- rhombohedral CaSnC2O6 [R-3, #148], +1.5% biaxial strain in the (0001) plane: HSE06 volume 13.4 Å³/atom
- Pb5SO8 [P21/c], +2% biaxial strain in the (001) plane, other dimensions held: r²SCAN energy relative to the unstrained cell 2.975 meV/atom, mean in-plane stress, positive in tension 1.257 GPa
- tetragonal NbNi2Al5 [I4/mmm, #139]: SCAN+rVV10 formation energy -0.61 eV/atom
- BaCdO2 [P4/mmm]: PBEsol formation energy -1.65 eV/atom
- Ba2AlNbO6 [Fm-3m], +1% biaxial strain in the (111) plane: HSE06 (remark: doubtful: the result may have an error that comes from the set-up or the analysis) mean electron effective mass 1.01 m_e
- cesium silver bismuth bromide double perovskite: PBEsol volume 35.0 Å³/atom
- tetragonal LaNbS4 [I41/a, #88]: PBEsol (remark: without LO-TO splitting) highest zone-center phonon frequency 416 cm-1
- monoclinic Pt2Pd2Co5 [C2/m, #12]: LDA net magnetic moment 1.13 μB/atom
- tetragonal K3Rb2AuO2Te [P-4m2, #115]: PBEsol (remark: doubtful) hole mass (harmonic mean over directions) 1.852 m_e
- tetragonal AuGaCl4 [I-4, #82]: PBEsol mean electron effective mass 0.44 m_e
- orthorhombic CdGa3 [Cmmm, #65], +2% uniaxial strain along [010]: r2SCAN+D4 density of states within about 0.2 eV of the Fermi level 0.336 states/eV per atom, mean Fermi velocity 12.39 10⁵ m/s
- rhombohedral Sr2CoGe [R3m, #160], +2% uniaxial strain along [0001]: SG4 (remark: doubtful) mean Fermi velocity 2.649 10⁵ m/s